Computed values

crystal, symmetry, system, theory, remark, result
PtNiO4, P2/m, -, vdW-DF-cx, -, cell volume per atom 10.8 Å3/atom
Sc₂HfCu, #123, -, PET-OMat-S (machine-learned potential), -, shear modulus (VRH average) 37.81 GPa; Young's modulus (Voigt–Reuss–Hill average) 97.63 GPa; elastic modulus C11 125.8 GPa; elastic modulus C12 54.26 GPa; elastic modulus C13 59.10 GPa; elastic modulus C33 106.1 GPa
LiRh₂NiC, #123, keeping the MgRh₂NiC lattice, MACE-MPA-0 (machine-learned potential), without LO-TO splitting, highest-frequency Γ mode without LO–TO splitting 467 cm^-1
InGa₃Al₄As₈, #160, -, HISS, -, calculated energy band gap 1.82 eV
Sc5GaN6, P2/m, -, r2SCAN, -, directionally averaged hole effective mass (harmonic mean) 0.407 m_e; shear modulus (VRH average) 145.7 GPa; Young's modulus (Voigt–Reuss–Hill average) 355.8 GPa; νH 0.221; longitudinal sound velocity vl (polycrystalline) 9.314 km/s
K₄H₃F, #139, at 3 GPa, r2SCAN, without LO-TO splitting, highest-frequency Γ mode without LO–TO splitting 748 cm^-1
RuNi₂Cu, #187, [1-100] axis strained uniaxially by -0.75%, r2SCAN, -, "D(E) averaged from about 0.2 eV below to about 0.2 eV above EF 1.003 states/eV per atom; average Fermi velocity 3.423 10⁵ m/s; Drude ħω_p (rms average over x, y and z) 6.154 eV; orientation-averaged ρλ product 6.457 10⁻¹⁶ Ω m²; total energy per atom referenced to zero strain 0.466 meV atom⁻¹; axial stress under uniaxial loading (tensile positive) -1.834 GPa"
Ta2TiGeSi5, C2, -, LDA, -, calculated energy band gap 0.00 eV